Computed values

Calculations on Sn on Ga's site in InGaZnO4 [P2/m] (Ga and Zn ordered in rows, charge +1, atom: O with 1 Ga at 1.92 Å, 2 Zn at 2.04 Å and 1 Sn at 2.12 Å, 2.1 Å from the defect) with r²SCAN yield a ground-state q$_{Bader}$(O) of -1.30 e and a defect-induced change in the Bader charge on oxygen of 0.00 e.
Calculations on a surface O atom (bonded to 2 H and Zr; accepting an H bond from O, donating an H bond to O; 0.6 Å above the adsorbate-free surface's top heavy atom) beside reacted acetylacetone (enol) (split into C5H7O2 (on Zr) and H (on O)) on hydroxylated ($\bar{1}$11) surface of monoclinic ZrO$_2$ with 4.5 bridging OH groups per nm² (coverage 0.75 per nm²) with r2SCAN on r2SCAN+rVV10 geometries (remark: other products may be lower) yield a Bader atomic charge q(O) in the electronic ground state of -1.34 e and a Bader atomic charge q(O) in the core-hole final state, hole charge counted of -0.89 e.
With r2SCAN on r2SCAN+rVV10 geometries, we obtain for an O atom (in C6H18HfN3O3; bonded to H and O; donating an H bond to O) of the adsorbed product of the step O-Hf(NMe2)3* + O3 → O-Hf(NMe2)2(NMeCH2-OOOH)* (earlier: Hf(NMe2)4 binds at O-H and loses NMe2 as HNMe2) on hydroxylated monoclinic HfO2(-111), with 2.3 terminal OH and 2.3 bridging OH per nm² (coverage 0.76 per nm²) (remark: the product may have lower forms) a Bader atomic charge q(O) in the electronic ground state of -0.59 e.
With r2SCAN on r2SCAN+rVV10 geometries, we obtain for a surface O atom (bonded to Si, and to Si of the adsorbate; 0.4 Å below the adsorbate-free surface's top heavy atom) beside the adsorbed product of the step O-H* + Si2Cl6 → O-Si(SiCl3)Cl2* + HCl (SiCl3 = trichlorosilyl) on amorphous SiO$_2$ surface with OH at an areal density of 4.1 nm⁻² (coverage 0.69 per nm²) (remark: one small patch, and a learned potential made the glass; the surface is metastable, as it has a lower form; the product may have lower forms) a Bader atomic charge q(O) in the electronic ground state of -1.62 e and a Bader atomic charge q(O) in the core-hole final state, hole charge counted of -0.91 e.
With r²SCAN, we obtain for Mg on Hf's site next to a vacancy of O in HfZrO4 [Pc] (polar orthorhombic phase, Hf and Zr in alternate (001) planes, charge 0, on the O site with 2 Hf at 2.04 to 2.13 Å and 1 Zr at 2.17 Å) an O Bader charge (mean of 2 atoms, 3.2 Å from defect centre) of -1.33 e, a Bader partial charge q on one hafnium atom lying 3.2 Å from the defect center of 2.60 e, an O Bader charge (mean of 2 atoms, 3.4 Å from defect centre) of -1.36 e, a Bader partial charge q on one oxygen atom lying 3.6 Å from the defect center of -1.33 e, a Bader partial charge q on one oxygen atom lying 3.8 Å from the defect center of -1.35 e and a Bader partial charge q on one oxygen atom lying 5.0 Å from the defect center of -1.32 e.
With r2SCAN on r2SCAN+rVV10 geometries, we obtain for a surface O atom (bonded to 3 Al; 2.4 Å below the surface's top heavy atom; one of 14 alike) of fluorinated α-Al2O3(0001), with 5.1 terminal F and 5.1 bridging F per nm² a Bader atomic charge q(O) in the electronic ground state of -1.64 e and a Bader atomic charge q(O) in the core-hole final state, hole charge counted of -0.91 e.
Calculations on an O interstitial adjacent to substitutional Al on the Ga site in beta-Ga$_2$O$_3$ [C2/m] (charge 0, on the Ga site with 6 O at 1.94 to 2.07 Å and the O site with 3 Ga at 1.84 to 1.94 Å, atom: O with 1 O at 1.46 Å, 1 Al at 1.84 Å and 1 Ga at 1.87 Å, bonded to the defect's own O) with r²SCAN yield a ground-state q$_{Bader}$(O) of -0.83 e and a defect-induced change in the Bader charge on oxygen of 0.47 e.
Calculations on an O atom (in C2H4O2; bonded to C, and to Si of the surface) of reacted acetic acid (inserted into a surface Si-Si bond) on Si(100)-(2×1) with two H atoms per dimer, one at each end (coverage 0.85 per nm²) with r2SCAN on r2SCAN+rVV10 geometries (remark: other products may be lower) yield a Bader atomic charge q(O) in the electronic ground state of -1.41 e, a Bader atomic charge q(O) in the core-hole final state, hole charge counted of -0.82 e and a Bader electrons gained by the adsorbate upon core-hole creation (overestimates the charge transfer) of 0.30.